First-principles data

SrTh(BO3)2 (R-3) by r²SCAN → r²SCAN bandgap excluding SOC 5.33 eV
Ti2Ir2BiSb (Pm) by r²SCAN → Ti 3d PDOS per atom integrated over occupied states 2.8, VBM-referenced center of mass of the occupied Ti 3d partial DOS -1.74 eV, Ir 5d PDOS per atom integrated over occupied states 8.1, VBM-referenced center of mass of the occupied Ir 5d partial DOS -2.96 eV, Bi 6s PDOS per atom integrated over occupied states 1.7, VBM-referenced center of mass of the occupied Bi 6s partial DOS -11.68 eV
BaY2S4 (Cmcm) by r²SCAN+rVV10 → dE_g/dP -42.2 meV/GPa, calculated change in band gap per unit volumetric strain 2.81 eV, calculated direct-gap volume deformation potential aV 2.94 eV, B 66.7 GPa
C3H9NOSi (P2_1/c) by r²SCAN+rVV10 → N 2p PDOS per atom integrated over occupied states 3.2, VBM-referenced center of mass of the occupied N 2p partial DOS -3.18 eV, H 1s PDOS per atom integrated over occupied states 0.8, VBM-referenced center of mass of the occupied H 1s partial DOS -3.74 eV, Si 3p PDOS per atom integrated over occupied states 2.0, VBM-referenced center of mass of the occupied Si 3p partial DOS -2.93 eV
Li2Ta2Ir2GaAl (P-4m2), 193Ir Mössbauer spectrum by r²SCAN → Ir isomer shift relative to Ir metal 1.40 mm/s
Ta14WFe (Cmmm) by r²SCAN → Vzz(W) 16.1 ×10²¹ V/m², electric field gradient asymmetry η at the tungsten nucleus 0.48, Vzz(Fe) 0.53 ×10²¹ V/m², electric field gradient asymmetry η at the iron nucleus 0.46
Nb3BAs (Cmcm) by r²SCAN → σ_abs/V for a small spherical nanoparticle in water at λ = 400–700 nm 13 μm²/μm³, σ_abs/V for a small spherical nanoparticle in water at λ = 700–1350 nm 4.8 μm²/μm³
MgMn2Se4 (Fd-3m) by r²SCAN (remark: metallic, and in good metals electrons carry most of the heat) → bulk/shear modulus ratio 5.97, speed of sound (longitudinal) 4.00 km s⁻¹, transverse elastic wave velocity vt 1.48 km s⁻¹, mean sound velocity vm 1.68 km s⁻¹, Debye temperature 176 K, theoretical minimum κL 0.48 W/(m·K)
Sr2CaZn3 (P4/mmm) by r²SCAN → σ_abs/V for a small spherical nanoparticle in water at λ = 400–700 nm 37 μm²/μm³, σ_abs/V for a small spherical nanoparticle in water at λ = 700–1350 nm 7.4 μm²/μm³
Mn3GeC (Pm-3m) by r²SCAN → interband contribution to ε2 at 3 eV 14, interband contribution to ε2 at 5 eV 8.5
MgGeI4 (C2/m) by r²SCAN+rVV10 → hole density-of-states effective mass 1.5 m_0, effective density of states in the valence band at 300 K 4.4e+19 cm^-3, valence-band separation Ev1 − Ev2 0.84 eV
Sr5Al2Si2N8 (Pbcn) by r²SCAN → mean Sr Bader volume 16.8 Å3, mean Al Bader volume 4.2 Å3, mean Si Bader volume 3.5 Å3, mean N Bader volume 18.1 Å3
Ir2ZnSn2 (P-3m1) by r²SCAN → DOS(EF) (with SOC) 0.37 per eV per atom
Cu2VO5 (Pnnm) by r²SCAN → density 4.13 g/cm3
IrPd2Bi4 (C2/m) by r²SCAN → electronic density of states at the Fermi level N(EF) 0.42 per eV per atom
Sc2ZnAl3 (Fmmm) by r²SCAN → interband contribution to ε2 at 0.5 eV 32, interband contribution to ε2 at 0.75 eV 26, interband contribution to ε2 at 1 eV 25, interband contribution to ε2 at 1.25 eV 24, interband contribution to ε2 at 1.5 eV 23, interband contribution to ε2 at 2 eV 18
V2Ru3Pd3 (Pmmm) by r²SCAN → average Bader charge of V 1.23 e, average Bader charge of Ru -0.31 e, average Bader charge of Pd -0.51 e
La2Ag6In (P-3m1) by r²SCAN → L* 83, color coordinate a* 0.00, CIELAB b* 9, C* 9
ZrAuZn2 (Cmcm) by r²SCAN → average Bader charge of Zr 1.62 e, average Bader charge of Au -1.45 e, average Bader charge of Zn -0.08 e
CaZn2Al3 (P6/mmm) by r²SCAN → elastic tensor component C11 109 GPa, elastic tensor component C12 42.9 GPa, elastic tensor component C13 43.8 GPa, elastic tensor component C33 144 GPa, elastic tensor component C44 26.2 GPa
Ca2MgIr4Sn3 (P-4m2) by r²SCAN → Mg quadrupolar coupling constant CQ (absolute value) 0.979 MHz, position of the highest-frequency peak in the magnesium NQR spectrum 0.294 MHz
Nb4CoRu5 (C2/m) by r²SCAN → net magnetic moment μ 0.2 μB/atom
Sc4Ir3Zn (I4/mmm) by r²SCAN → calculated bandgap 0.0 eV
La2Pd5Ag (I4/mmm) by r²SCAN → shear modulus of elasticity 45.5 GPa, E 120 GPa, Poisson coefficient 0.32, density 10 g/cm3, B 111 GPa, AU 0.01